Formula, Symmetry, Theory, Remark, Result
K2CaOsO6, No. 225, r2SCAN, -, reaction energy for O2 evolution 2.73 eV per molecule; relative mass loss Δm/m0 for the first O2 release step 2.6 %
Ba2ZnNiO5, No. 189, r2SCAN+U, the crystal is unstable, reaction energy for O2 evolution 0.95 eV per molecule
Pb2ZnNiO6, No. 146, r2SCAN+U, the crystal is unstable, reaction energy for O2 evolution -0.45 eV per molecule
BaLaCuTiO6, No. 123, r2SCAN, the crystal is unstable, reaction energy for O2 evolution 0.60 eV per molecule